Calculated properties

[HSE06] threefold-coordinated F next to Y in 2 nm HfO₂ on 1.15 nm SiO₂ with a +0.2 V dipole: binding energy (BE) = 0.541 eV